LiLaS₂ in Pnma, #62
functional: r2SCAN meta-GGA
theoretical smallest direct gap: 1.74 eV

Ag₂PbO₂ (silver plumbite) in C2/c, #15
functional: HSE06 hybrid DFT
theoretical smallest direct gap: 2.51 eV

AgLa₂CuSe₄ in P2₁, #4
functional: HSE06 hybrid DFT
theoretical smallest direct gap: 1.67 eV

MnReI₆ in P6̄2m, #189
functional: r2SCAN+U+rVV10
theoretical smallest direct gap: 0.34 eV

Cs₂VSb₂ in Ibam, #72
functional: HSE06 hybrid DFT
theoretical smallest direct gap: 1.10 eV

TlInF₄ in Pmma, #51
functional: HSE06 hybrid DFT
theoretical smallest direct gap: 5.05 eV
crystallographic density Dx: 6.37 g/cm3
energy relative to competing phases: 39 meV atom⁻¹

K₂CoO₃ in Cmcm, #63
functional: r2SCAN meta-GGA
theoretical smallest direct gap: 1.38 eV

HfZr₂Se₄S₂ in C2/m, #12
functional: HSE06 hybrid DFT
theoretical smallest direct gap: 1.39 eV

Sr₂CdUO₆ in P2₁/c, #14
functional: HSE06 hybrid DFT
theoretical smallest direct gap: 3.88 eV
crystallographic density Dx: 6.91 g/cm3

Hf(AsO₄)Cl in C2/c, #15
functional: HSE06 hybrid DFT
theoretical smallest direct gap: 5.97 eV

NaTl2CeI6 in Fm-3m
functional: r2SCAN+U
theoretical smallest direct gap: 2.07 eV

CsSbTeO6 in Imma
functional: DFT (PBEsol)
theoretical smallest direct gap: 1.26 eV

RbKNaAs in F-43m
functional: HSE06 hybrid DFT
theoretical smallest direct gap: 1.21 eV

RbAuCl₃ in I4/mmm, #139
functional: HSE06 hybrid DFT
theoretical smallest direct gap: 0.76 eV

KCuSe in P6₃/mmc, #194
functional: HSEsol
theoretical smallest direct gap: 1.33 eV
crystallographic density Dx: 4.26 g/cm3
energy relative to competing phases: -29 meV atom⁻¹

Mn₂TiO₄ (manganese orthotitanate) in R3m, #160
functional: r2SCAN+U
theoretical smallest direct gap: 1.69 eV